Task: estimate the r²SCAN+rVV10 result for Pt2TiSe6 (C2/m) (same cell size and shape as ZrPt2Se6).
Answer: average distance from each atom to its closest neighbor 2.525 Å and average nearest-neighbor distance at the 6-coordinate Ti site 2.582 Å